Computed values

Q: What does PBE give for TaSi7C4Ge4 in P3m1?
A: The density of electronic states g(E) within roughly 0.4 eV on either side of the Fermi level is 0.302 states/eV per atom.

Task: estimate the LDA result for Pb2Si6C7Ge in P3m1, No. 156 (-2.4% biaxial strain in the (0001) plane).
Answer: density of electronic states g(E) within roughly 0.4 eV on either side of the Fermi level 0.137 states/eV per atom, strain energy Es 19.51 meV/atom and mean in-plane stress σ∥ (positive = tensile) -9.485 GPa

Q: What does PW91 give for HfZr2TiN4 in Pmm2, No. 25 (Pmm2 order with 46% unlike pairs)?
A: The density of electronic states g(E) within roughly 0.4 eV on either side of the Fermi level is 0.299 states/eV per atom.

Q: What does optB88-vdW give for WMo2N3 in Cmc21, No. 36 (at 2.5 GPa)?
A: The density of electronic states g(E) within roughly 0.4 eV on either side of the Fermi level is 0.470 states/eV per atom.